Crystal  Space group  System  Method  Remark  Result
Sc2C  P-3m1  Ti substituting for Sc, 1 in 18  GGA-PBEsol  -  density of states within about 0.4 eV of the Fermi level 0.846 states/eV per atom
Au5Rb7O2  Immm  F_O center, 1 in 4  HSE  doubtful: the cells may differ in a second way, such as a distortion that only some of them made, so their differences needn't come from the stated change  calculated widest gap near the Fermi level 1.105 eV; calculated gap between filled and empty levels 0.000 eV
GaAu2Zr  Fm-3m  (110) slab, 11.6 Å film  HSE  -  work function 4.57 eV
GaSc5N6  Pmmm  V_Sc (q = 0) center (site 1 of 3), 48-atom cell  GGA-PBEsol  doubtful  net spin moment of the cell 0.252 μB; largest spin moment on one atom 0.047 μB
NiRh2Ge  Fm-3m  (110) slab, 6.2 Å film  HSE  doubtful: the cells may be in different spin or electronic states, so their differences needn't come from the stated change  magnetic moment 0.48 μB per atom
AuAg2In  P4/mmm  neutral Au vacancy, 32-atom cell, from the pure elements  GGA-PBEsol  -  formation energy 0.70 eV
Ta5NbW3Ru3  Pm  -  GGA-PBEsol  doubtful: the average over energy may be far from the value at the Fermi level itself, and can even change the other way  density of states within about 0.4 eV of the Fermi level 0.485 states/eV per atom
CaSrSi4  P-3m1  Sc_Ca center, 1 in 4  GGA-PBEsol  -  substitution energy 0.25 eV
CaMg8Al4  C2/m  neutral Ca-on-Mg antisite (14-fold site), 26-atom cell  LDA  -  density of states within about 0.4 eV of the Fermi level 0.401 states/eV per atom
Zr2CSi  Pmn2_1  (100) slab, 4.8 Å film  TM  doubtful: it includes the strain energy of another functional's geometry  surface energy 2.17 J/m²
InZnMoF6  P312  In_i (q = 0) center, 27-atom cell  r²SCAN  doubtful  net spin moment of the cell 10 μB
AgGe2As3  Cc  Si_As center (site 1 of 3), 1 in 18  HSE  -  calculated gap between filled and empty levels 0.000 eV
CoNi7  P-6m2  Fe substituting for Ni (site 1 of 3), 1 in 21  r²SCAN  -  substitution energy -0.63 eV
InPdZrLi  F-43m  -  r²SCAN  -  calculated widest gap near the Fermi level 0.694 eV; calculated gap between filled and empty levels 0.694 eV
TaZrC2  P3m1  V_C (q = 0) center (site 3 of 6), 36-atom cell, from the pure elements  r²SCAN  -  formation energy 0.79 eV
ZnPd2Sr  C2/m  -  rev-vdW-DF2  -  density of states within about 0.4 eV of the Fermi level 0.343 states/eV per atom
Pd2Pt4Mg2B  I4/mmm  (101) slab, 13.9 Å film  r2SCAN+rVV10  doubtful  density of states within about 0.2 eV of the Fermi level 0.460 states/eV per atom
NiRh9Mn2  P4/mmm  Au_Ni center, 1 in 4  N12  doubtful: it includes the strain energy of another functional's geometry  substitution energy 0.61 eV
CuMn2As2O8  P-1  (001) slab, 12.3 Å film  HSE  -  magnetic moment 0.85 μB per atom
Zr2Sc3N4  R-3m  -  LDA  doubtful: it includes the strain energy of another functional's geometry  formation energy -2.12 eV per atom
Pb2AlBiO6  Fm-3m  -  BLYP+D3(BJ)  -  volume 13.5 Å³ per atom
AlPd2ScSr  I-4m2  Pb_Al center, 1 in 5  r2SCAN+SOC  -  density of states within about 0.4 eV of the Fermi level 0.674 states/eV per atom
Al4NP3  R3m  (11-20) slab, 7.4 Å film  LDA  doubtful: it includes the strain energy of another functional's geometry  surface energy 0.72 J/m²
In2Ba2O5  C2/m  (001) slab, 17.8 Å film  MACE-MPA-0+D3(BJ) (machine-learned potential)  -  surface energy 1.16 J/m²